First-principles data

r2SCAN+rVV10 run on amorphous SiCaON (38.3 at.% Si, 3.8 at.% Ca, 13.3 at.% O and 44.6 at.% N) (remark: a learned potential made the glass) finished: mass per unit volume = 2.954 g/cc, E = 198 GPa, mean cation coordination number = 4.20, average bond length = 1.828 angstrom, formation energy per atom (E_form) = -1.48 eV per atom
r2SCAN with HSE06's shift run on amorphous Zn69Ge14Al11W6 oxide (remark: a learned potential made the glass) finished: n(633 nm) = 1.927
r2SCAN+rVV10 run on amorphous hafnium aluminum zirconium silicon oxide (Al/(Hf+Al+Zr+Si) = 0.2, Zr/(Hf+Al+Zr+Si) = 0.14, Si/(Hf+Al+Zr+Si) = 0.06) (remark: a learned potential made the glass) finished: mass per unit volume = 7.490 g/cc, E = 144 GPa, mean cation coordination number = 5.95, average bond length = 2.049 angstrom, formation energy per atom (E_form) = -3.57 eV per atom
r2SCAN+rVV10 run on amorphous B–N (79 at.% B and 21 at.% N, mass density 2.943 g cm⁻³) (remark: a learned potential made the glass) finished: E = 531 GPa, mean coordination number (MCN) = 5.10, average bond length = 1.690 angstrom, formation energy per atom (E_form) = -0.147 eV per atom, p = 15 GPa
DFT-r2SCAN run on amorphous aluminum barium oxide (Ba/(Al+Ba) = 0.5) (remark: a learned potential made the glass) finished: static dielectric constant = 12.1
r2SCAN with HSE06's shift run on amorphous Ge38As31Te31 (remark: a learned potential made the glass) finished: n(1550 nm) = 4.632
DFT-r2SCAN run on amorphous gallium tin indium tungsten oxide (Sn/(Ga+Sn+In+W) = 0.26, In/(Ga+Sn+In+W) = 0.25, W/(Ga+Sn+In+W) = 0.06) (remark: a learned potential made the glass) finished: static dielectric constant = 13.6
r2SCAN+rVV10 run on amorphous HfYON (29.7 at.% Hf, 8.4 at.% Y, 41.5 at.% O and 20.4 at.% N) (remark: a learned potential made the glass) finished: mass per unit volume = 8.862 g/cc, E = 154 GPa, mean cation coordination number = 6.07, average bond length = 2.178 angstrom, formation energy per atom (E_form) = -3.06 eV per atom
DFT-r2SCAN run on amorphous ITZO (In:Zn:Sn = 75:19:6) (remark: a learned potential made the glass) finished: static dielectric constant = 15.8
r2SCAN+rVV10 run on amorphous indium tin zirconium oxide (Sn/(In+Sn+Zr) = 0.23, Zr/(In+Sn+Zr) = 0.11) (remark: a learned potential made the glass) finished: mass per unit volume = 6.674 g/cc, E = 117 GPa, mean cation coordination number = 5.75, average bond length = 2.132 angstrom, formation energy per atom (E_form) = -2.01 eV per atom
r2SCAN+rVV10 run on amorphous Ti36Ta26Y20Zr18 oxide (remark: a learned potential made the glass) finished: mass per unit volume = 5.836 g/cc, E = 130 GPa, mean cation coordination number = 6.21, average bond length = 2.077 angstrom, formation energy per atom (E_form) = -3.43 eV per atom
r2SCAN with HSE06's shift run on amorphous Sb60Se40 (remark: a learned potential made the glass) finished: n(1550 nm) = 4.870
r2SCAN+rVV10 run on amorphous As23Sb23Ge14S40 (remark: a learned potential made the glass) finished: mass per unit volume = 4.159 g/cc, E = 22.9 GPa, mean coordination number (MCN) = 2.78, average bond length = 2.467 angstrom, formation energy per atom (E_form) = -0.0967 eV per atom
r2SCAN+rVV10 run on amorphous niobium germanium lanthanum titanium oxide (Ge/(Nb+Ge+La+Ti) = 0.23, La/(Nb+Ge+La+Ti) = 0.16, Ti/(Nb+Ge+La+Ti) = 0.12) (remark: a learned potential made the glass) finished: mass per unit volume = 4.643 g/cc, E = 70.7 GPa, mean cation coordination number = 5.57, average bond length = 2.040 angstrom, formation energy per atom (E_form) = -2.81 eV per atom
r2SCAN+rVV10 run on amorphous HfLaON (20.3 at.% Hf, 17.3 at.% La, 53.6 at.% O and 8.7 at.% N) (remark: a learned potential made the glass) finished: mass per unit volume = 7.939 g/cc, E = 107 GPa, mean cation coordination number = 6.33, average bond length = 2.302 angstrom, formation energy per atom (E_form) = -3.44 eV per atom
r2SCAN with HSE06's shift run on amorphous Ga–Ge–Se (22 at.% Ga, 15 at.% Ge and 63 at.% Se) (remark: a learned potential made the glass) finished: n(1550 nm) = 2.473
r2SCAN+rVV10 run on amorphous aluminum zirconium lanthanum titanium oxide (Zr/(Al+Zr+La+Ti) = 0.17, La/(Al+Zr+La+Ti) = 0.16, Ti/(Al+Zr+La+Ti) = 0.11) (remark: a learned potential made the glass) finished: mass per unit volume = 4.379 g/cc, E = 131 GPa, mean cation coordination number = 5.48, average bond length = 2.046 angstrom, formation energy per atom (E_form) = -3.42 eV per atom
a learned potential run on amorphous Ga–Ge–Se (9 at.% Ga, 37 at.% Ge and 54 at.% Se) finished: density (d) = 4.667 g/cc, number of atoms per unit volume = 37.08 atoms/nm³, average CN = 3.023
r2SCAN+rVV10 run on amorphous titanium tantalum hafnium oxide (Ta/(Ti+Ta+Hf) = 0.36, Hf/(Ti+Ta+Hf) = 0.05) (remark: a learned potential made the glass) finished: mass per unit volume = 5.980 g/cc, E = 121 GPa, mean cation coordination number = 5.79, average bond length = 1.967 angstrom, formation energy per atom (E_form) = -3.21 eV per atom
DFT-r2SCAN run on amorphous Ge44Sb20Se36 (remark: a learned potential made the glass) finished: static dielectric constant = 22.2
DFT-r2SCAN run on amorphous AlSrSiON (32.7 at.% Al, 7.7 at.% Sr, 5 at.% Si, 30 at.% O and 24.5 at.% N) (remark: a learned potential made the glass) finished: static dielectric constant = 9.36
DFT-r2SCAN run on amorphous ITZO (In:Zn:Sn = 55:24:21) (remark: a learned potential made the glass) finished: static dielectric constant = 16.9
r2SCAN+rVV10 run on amorphous Zn-doped SnO2 (22 cation % Zn) (remark: a learned potential made the glass) finished: mass per unit volume = 6.399 g/cc, E = 122 GPa, mean cation coordination number = 5.56, average bond length = 2.055 angstrom, formation energy per atom (E_form) = -1.71 eV per atom
r2SCAN with HSE06's shift run on amorphous Al68La26Ti6 oxide (remark: a learned potential made the glass) finished: theoretical Tauc gap = 4.83 eV, n(633 nm) = 1.828